Calculated properties

crystal  symmetry  case  theory  remark  result
zinc-blende silicon carbide  -  point defect Rh_Si, net spin 0 μB at charge +1 and 1 μB at charge 0  DD-r2SCAN  the carrier changes its orbital on the way; from an extrapolated curve; such barriers missed their lab check, and real ones can be far lower  classical e⁻ capture barrier (CCD curve crossing, q_initial = +1) 0.16 eV
zinc blende GaN co-doped with 4.17% Ca and 4.17% Sn on the cation sites  -  stress-free, one quasi-random Ga44Ca2Sn2N48 cell  r²SCAN  not checked against measurements  unit-cell dimension a 4.548 Å
zinc blende AlN co-doped with 8.33% In and 8.33% La on the cation sites  -  stress-free, one quasi-random Al40In4La4N48 cell  r2SCAN+rVV10  not checked against measurements  unit-cell dimension a 4.512 Å
amorphous In-Zn oxide (In:Zn = 1:5)  -  O atom (bonded to 1 In and 3 Zn; 2.60 Å from the defect) at an O vacancy holding two H (charge +2; as one H on metal and a hydroxyl; the missing O was bonded to 2 In and 2 Zn; nearest metals Zn at 1.8 Å, In at 2.4 Å, In at 2.4 Å, Zn at 2.8 Å and Zn at 3.6 Å)  LAK on r2SCAN geometries  such values missed their lab check; a learned potential made the glass  ¹⁷O quadrupole coupling C_Q (eQV_zz/h) 2.20 MHz
Zn4SeS3  P-43m  point defect Ta_Zn, an ordered alloy  DD-RSH-CAM  -  PL FWHM (300 K, electron capture, initial charge +2) 0.34 eV
Si-N bond-breaking reaction in wet etching of silicon nitride (modeled as a Si(NHSiH3)2(NH2)-NHSiH3 cluster) by aqueous OH⁻ with N(CH3)4⁺  -  3 further explicit waters, etchant at 1 mol/L, its parts already together, associative path  ωB97M-V/SMD//B3LYP-D4  this method missed its lab check; the change with temperature is unreliable; ωB97M-V's Si-N barriers are far below those from measured etch rates  maximum Gibbs energy rise from the reactants or any minimum to a later transition state at 80 °C 56.6 kJ/mol; log10 of the per-bond transition state theory rate in s⁻¹ at 80 °C with 1 M preformed etchant complex 4.5
a-GeS2  -  reaction S-S + NH3 → S-NH2 + H-S of one molecule with one S-S bond, at one 2.05 Å bond picked for a low transition state and for a low product, with the attacked S bonded to 1 S and 1 Ge, and the leaving S to 1 S and 1 Ge at an angle of 104° to the bond  rev-vdW-DF2 on r2SCAN+rVV10 geometries  barely checked against measurements; a learned potential made the glass; other bonds change too; probably about 0.2 eV too low, to judge by coupled cluster on molecules  TS energy (relative to the isolated molecule and bare glass) 0.51 eV
bulk ZrO2 crystal  P21/c  etch reaction ZrO2(s) + 4 CH3COOH(g) → Zr(CH3COO)4(g) + 2 H2O(g)  HSE06-D3(BJ)//r2SCAN+rVV10  only r2SCAN+rVV10 has a lab check's verdict  overall reaction energy per atom removed 0.67 eV
SiO2 (amorphous, surface OH: 4.1 nm⁻²)  -  band of the C-C stretch of CH2 bonded to C and Si (mixed with the C-C stretch of CH3 bonded to C; one mode per cell) at the reacting site after the step O-H* + Si(nPr)Cl3 → O-Si(nPr)Cl2* + HCl, 1.5 nm² cell  rev-vdW-DF2  one small patch, and a learned potential made the glass; the product may have lower forms  average length of the bonds undergoing the stretching vibration 1.539 Å
m-zirconia  -  point defect Os_Zr, charge -3, spin 1/2, about C1 symmetry, nucleus: O with 1 Os at 2.01 Å and 3 Zr at 2.09 to 2.24 Å, 2.01 Å from the atom with the most spin  r2SCAN on HSE06 geometries  this charge is never the stable one  net spin within the atom's Voronoi cell 0.062 electrons
reaction Zr(CH3O)(MeCp)2(CH2)* → Zr(CH3O)(MeCp)2* + CH2* on Al-terminated D023-ZrAl3(110)  -  -  harmonic transition-state theory on RPBE//rev-vdW-DF2  no saddle, and the path may rise further  log10(kf/s⁻¹) at 200 °C 3.2; log10(kf/s⁻¹) at 300 °C 4.9; log10(kf/s⁻¹) at 400 °C 6.2; log10 of the reverse reaction rate per site in s⁻¹ at unit coverages and 300 °C 0.4
the gas-phase addition WO2Cl2 + GeH4 → W(GeH3O)(OH)Cl2  -  -  ωB97X-D3(BJ)  -  W partial charge in the first reactant (Hirshfeld scheme) 0.78 e; second reactant's reacting H–Ge bond length 1.53 Å; MBO of the reacting H–Ge bond in reactant 2 0.96
Si0.5Ge0.5(100), dimers OH-terminated on Si and H-terminated on Ge, alternating sides along the row  -  band of the Si-O stretch of OH bonded to Si (mixed with the bend of OH bonded to Si; motion of the slab's own bonds; one mode per cell) at the reacting site after the step O-H* + Hf(NMe2)4 → O-Hf(NMe2)3* + HNMe2, 1.2 nm² cell  r2SCAN+rVV10  one random arrangement of the alloy; the product may have lower forms  average length of the bonds undergoing the stretching vibration 1.662 Å; Cartesian harmonic force constant k coupling the two atoms along their bond 23.9 eV/Å²; portion of the band attributable to the stated motion 62 %
GaAlSb₂  P-4m2, #115  bismuth-for-aluminum substitution, alloy with an ordered atomic arrangement  r2SCAN+rVV10  -  bismuth Bader net charge at a total defect charge of +2 0.18 e; bismuth Bader net charge at a total defect charge of +1 0.27 e; bismuth Bader net charge at a total defect charge of 0 0.35 e
cyclo-C(CH2CH3)CH(O)CHCHCH_ads at the Rh(100) surface  -  -  rev-vdW-DF2  -  minimum adsorbate–surface C–Rh distance 2.11 Å; minimum adsorbate–surface O–Rh distance 2.09 Å; longest C–C bond in the adsorbed species 1.54 Å; r(C–O) within the adsorbate 1.44 Å
a-In–Ga–Zn–O with cation ratio In:Ga:Zn = 3:1:1  -  O atom (neighbours Zn at 2.07 Å (which has 4 O), In at 2.10 Å (5 O), In at 2.27 Å (4 O), In at 2.29 Å (6 O); 1.7 Å from the defect) at an O vacancy (charge +2; the missing O was bonded to 2 In and 2 Zn; nearest metals In at 2.0 Å, In at 2.2 Å, Zn at 2.6 Å, Zn at 2.9 Å and Zn at 3.1 Å)  r2SCAN ΔSCF  not checked against measurements; a learned potential made the glass; includes a lasting rearrangement of the glass; without the cell's charged background, about 0.2 eV higher per unit of positive charge  ΔBE(O 1s) relative to the O mean in the defect-free film 0.55 eV
amorphous In-Ga-Zn oxide (In:Ga:Zn = 3:2:1)  -  O atom (bonded to 2 In, 1 Ga and 2 Zn at 1.97 to 2.62 Å), defect-free, quenched sample 6  HSE06 on r2SCAN geometries  such values missed their lab check; a learned potential made the glass  ¹⁷O quadrupole coupling C_Q (eQV_zz/h) 2.81 MHz
reaction Mo((CH3)3CN)2(N(CH3)2)2* → Mo((CH3)3CN)2(N(CH3)2)* + N(CH3)2* on Si-terminated tetragonal MoSi2(112) precovered with 4.8 Cl per nm²  -  1.65 nm² cell  harmonic transition-state theory on r2SCAN+rVV10//rev-vdW-DF2  the same calculation in rev-vdW-DF2 missed its lab check on clean surfaces' barriers; the surface itself rearranges; the layer rearranges into a higher form than its reference, and a lower one may exist; may be too fast, as any rise to the separated fragments isn't counted  log10(kf/s⁻¹) at 200 °C -1.1; log10(kf/s⁻¹) at 300 °C 1.3; log10(kf/s⁻¹) at 400 °C 3.0
cubic yttrium oxide  -  Ca_Y-V_O pair, charge -1, on the Y site with 6 O at 2.28 Å, atom: Y with 5 O at 2.22 to 2.37 Å, 2.3 Å from the defect  HSE06 ΔSCF on r2SCAN geometries  such values missed their lab check, which had only other elements  Y 3d binding energy shift with respect to the corresponding site in the pristine bulk -1.01 eV; ΔEB(Y 3d) relative to the perfect-crystal Y site average -1.04 eV
RuTi  Pm-3m  Ta diffusion via vacancies, starting from Ta on Ru's site and a vacancy of Ru, whose lowest pair has Ta moved to Ti's site  r²SCAN  not checked against measurements; an upper bound; activation energies built on it missed their lab check  migration barrier in all three dimensions 4.08 eV; highest saddle-point energy for solute jumps, relative to the most stable solute–vacancy pair 2.18 eV
the gas-phase dissociation MnEt(CO)5 → MnEt(CO)4 + CO  -  -  B2GP-PLYP-D3(BJ)//ωB97X-D3(BJ)  not checked against measurements  bond strength (BDE, 0 K) 1.07 eV
a Si vacancy near the interface of SiO2 on 4H-SiC(1-100)  -  1.0 Å into the 4H-SiC from interface 1, at a site bonded to 3 C + 1 O, Fermi level at the VBM of 4H-SiC, against Si  r²SCAN  one site in one model; the defect moves or rebonds away from this site; includes a wider rearrangement of the stack; not checked against measurements  defect formation energy in charge state +2 3.71 eV; defect formation energy in charge state +1 4.37 eV; defect formation energy in charge state 0 5.52 eV; defect formation energy in charge state -1 7.33 eV
monoclinic hafnium oxide  -  V_O-V_O pair, on the O site with 4 Hf neighbours at a mean 2.20 Å and the O site with 4 Hf neighbours at a mean 2.20 Å, net spin 1 μB at charge -1 and 0 μB at charge -2  HISS  the spin is unsure; the host also self-traps holes; such values missed their lab check  free-to-bound emission linewidth at 0 K (hole capture in charge state -2) 0.44 eV
gas-phase ligand-exchange reaction SiF(CH3)3 + Al(CH3)3 → Si(CH3)4 + Al(CH3)2F  -  -  PBE0-D3(BJ)//ωB97X-D3(BJ)  not checked against measurements  enthalpy change from reactants to products at 298 K -45.0 kJ/mol
reactant complex of the gas-phase abstraction Rh(MeCp)(chd) + NH2 → Rh(cyclo[CH2CHCHCHCHCH])(MeCp) + NH3  -  doublet; chd: 1,3-cyclohexadiene  PBE0-D3(BJ)//ωB97X-D3(BJ)  not checked against measurements  H − H(separated reactants) at 298 K -84.2 kJ/mol
a-Ta2O5 functionalized with OH at 4.7 groups/nm²  -  N atom (in C8H26HfN4; bonded to 2 C and Hf; one of 2 alike) of reacted Hf(NMe2)4 (turned into C8H26HfN4 (with H2 from the slab, on O)), coverage 0.79 per nm²  r2SCAN+rVV10  one small patch, and a learned potential made the glass; the surface is metastable, as it has a lower form; other products may be lower  shortest N-C bond distance 1.45 Å; longest N–C bond length 1.46 Å; bond distance R(N–Hf) 2.03 Å; perpendicular height above the outermost heavy atom of the adsorbate-free substrate 0.0 Å
thermal atomic layer deposition of Co on Co(0001) using bis(ethylcyclopentadienyl)cobalt followed by NH3  -  doses: 10 Pa for 2 s then 100 Pa for 10 s, with 5 s purges  a mean-field microkinetic model on optB88-vdW//rev-vdW-DF2 (worse than guessing on published processes)  this model missed its lab check; the model has no sink for the precursor's carbon, so any that stays limits growth; saturation is unsure, as dense layers rebuild the surface; self-limited growth, with solid C favoured  net growth per cycle (GPC) of Co at 400 °C 0.89 atoms/nm²
single Ti adatom on bare C54-TiSi2(001)  -  including any reaction with the surface  r2SCAN+rVV10  this method missed its lab check; may include a change of the surface itself; it reacts with the surface, and a lower structure may well be missing; the thin slab distorts; the surface is metastable, as it has a lower form  E_bind vs. free atom (> 0 if bound) 7.20 eV
antiparallel bilayer of H-WTe2 on SnS2 in AbC BaB stacking  -  sites lettered from the bottom, anions in capitals, strained to a common lattice  HSE06 on r2SCAN+rVV10 geometries  not checked against measurements; rough, as the gap is nearly or fully closed  calculated bandgap energy 0.15 eV
a-GeSe2  -  one CO2 molecule, at one cell's lowest site, centred 3.14 Å from the nearest atom of the undisturbed glass, closest contact C to Se 3.28 Å  r2SCAN on r2SCAN+rVV10 geometries  not checked against measurements; a learned potential made the glass  incorporation energy E_inc (free-gas reference, negative means bound) -0.13 eV
clean (010) surface of β-Ga2O3  -  surface Ga atom (bonded to 3 O, and to O of the adsorbate; 0.2 Å below the adsorbate-free surface's top heavy atom) beside intact adsorbed MoO2Cl2, coverage 0.73 per nm²  r2SCAN ΔSCF on r2SCAN+rVV10 geometries  its lab check passed, but had no case like this; the surface is metastable, as it has a lower form; its calibration, in a metal, may not carry over; at best metastable, as a reacted form is lower  Ga 2p3/2 BE (vs. E_vac of the adsorbate-free surface, one-point calibration to experiment) 1122.72 eV
adsorbed Al(C2H5)(acac) on Ni2Al3(10-11) with Al termination  -  acac: acetylacetonate  RPBE//rev-vdW-DF2  the same calculation in rev-vdW-DF2 missed its lab check  reaction energy to form it from solid aluminum and gaseous CH4, H2O and H2 5.27 eV